Simulation summary

Compound & Functional & Remark & Result \\
\hline
a-Hf$_{0.62}$Ta$_{0.27}$Zr$_{0.11}$O$_{2.14}$ & r2SCAN with HSE06's shift & a learned potential made the glass & computed Tauc optical gap 4.96 eV; refractive index at 633 nm 2.144 \\
amorphous hafnium zirconium oxide (Zr/(Hf+Zr) = 0.42) & r2SCAN with HSE06's shift & a learned potential made the glass & computed Tauc optical gap 5.17 eV; refractive index at 633 nm 2.151 \\
a-La$_{0.52}$Hf$_{0.48}$O$_{1.74}$ & r2SCAN with HSE06's shift & a learned potential made the glass & computed Tauc optical gap 5.39 eV; refractive index at 633 nm 2.053 \\
a-Al$_{0.5}$Si$_{0.34}$B$_{0.16}$O$_{1.67}$ & r2SCAN with HSE06's shift & a learned potential made the glass & computed Tauc optical gap 6.38 eV; refractive index at 633 nm 1.563 \\
amorphous Ge50S25Se25 & r2SCAN with HSE06's shift & a learned potential made the glass; this method failed a lab check: Tauc gap, between like materials & computed Tauc optical gap 0.887 eV \\
amorphous silicon aluminum oxynitride (Si$_{0.59}$Al$_{0.41}$O$_{0.568}$N$_{0.818}$) & r2SCAN with HSE06's shift & a learned potential made the glass & computed Tauc optical gap 4.90 eV; refractive index at 633 nm 1.878 \\
a-Te$_{0.75}$Ge$_{0.14}$Sb$_{0.11}$ & r2SCAN with HSE06's shift & a learned potential made the glass; this method failed a lab check: Tauc gap, between like materials & computed Tauc optical gap 0.559 eV \\
a-Ta$_{0.58}$La$_{0.42}$O$_{2.08}$ & r2SCAN with HSE06's shift & a learned potential made the glass & computed Tauc optical gap 4.97 eV; refractive index at 633 nm 2.062 \\
a-Te$_{0.71}$Ge$_{0.15}$Sb$_{0.14}$ & r2SCAN with HSE06's shift & a learned potential made the glass; this method failed a lab check: Tauc gap, between like materials & computed Tauc optical gap 0.573 eV \\
a-Te$_{0.43}$Ge$_{0.32}$As$_{0.25}$ & r2SCAN with HSE06's shift & a learned potential made the glass; this method failed a lab check: Tauc gap, between like materials & computed Tauc optical gap 0.500 eV \\
a-Se$_{0.53}$Ge$_{0.29}$Sb$_{0.18}$ & r2SCAN with HSE06's shift & a learned potential made the glass; this method failed a lab check: Tauc gap, between like materials & computed Tauc optical gap 1.13 eV \\
a-Sb$_{0.59}$Se$_{0.32}$As$_{0.09}$ & r2SCAN with HSE06's shift & a learned potential made the glass; this method failed a lab check: Tauc gap, between like materials & computed Tauc optical gap 0.502 eV \\
a-Ta$_{0.66}$Zr$_{0.34}$O$_{2.33}$ & r2SCAN with HSE06's shift & a learned potential made the glass & computed Tauc optical gap 4.80 eV; refractive index at 633 nm 2.161 \\
amorphous hafnium aluminum oxynitride (Hf$_{0.54}$Al$_{0.46}$O$_{1.493}$N$_{0.185}$) & r2SCAN with HSE06's shift & a learned potential made the glass & computed Tauc optical gap 4.53 eV; refractive index at 633 nm 1.996 \\
a-In$_{0.43}$Zn$_{0.26}$W$_{0.2}$Sn$_{0.11}$O$_{1.72}$ & r2SCAN with HSE06's shift & a learned potential made the glass & computed Tauc optical gap 3.24 eV; refractive index at 633 nm 2.078 \\
amorphous Si22In17Te61 & r2SCAN with HSE06's shift & a learned potential made the glass; this method failed a lab check: Tauc gap, between like materials & computed Tauc optical gap 1.14 eV \\
a-Al$_{0.66}$B$_{0.24}$Si$_{0.1}$O$_{1.55}$ & r2SCAN with HSE06's shift & a learned potential made the glass & computed Tauc optical gap 6.20 eV; refractive index at 633 nm 1.627 \\
a-Se$_{0.81}$Ge$_{0.11}$Sb$_{0.08}$ & r2SCAN with HSE06's shift & a learned potential made the glass; this method failed a lab check: Tauc gap, between like materials & computed Tauc optical gap 1.62 eV \\
a-Sb$_{0.38}$Se$_{0.38}$Ge$_{0.24}$ & r2SCAN with HSE06's shift & a learned potential made the glass; this method failed a lab check: Tauc gap, between like materials & computed Tauc optical gap 0.602 eV \\
amorphous Si45B36Al19 oxynitride with 45% N & r2SCAN with HSE06's shift & a learned potential made the glass & computed Tauc optical gap 5.06 eV; refractive index at 633 nm 1.764 \\
a-Sn$_{0.51}$Si$_{0.26}$Zn$_{0.12}$Ga$_{0.11}$O$_{1.82}$ & r2SCAN with HSE06's shift & a learned potential made the glass & computed Tauc optical gap 2.99 eV; refractive index at 633 nm 1.888 \\
amorphous Si22Ge20Te58 & r2SCAN with HSE06's shift & a learned potential made the glass; this method failed a lab check: Tauc gap, between like materials & computed Tauc optical gap 0.788 eV \\
amorphous Ba40B34Si26 oxide & r2SCAN with HSE06's shift & a learned potential made the glass & computed Tauc optical gap 6.13 eV; refractive index at 633 nm 1.653 \\
amorphous hafnium lanthanum oxynitride (Hf$_{0.69}$La$_{0.31}$O$_{1.061}$N$_{0.523}$) & r2SCAN with HSE06's shift & a learned potential made the glass & computed Tauc optical gap 3.60 eV; refractive index at 633 nm 2.299 \\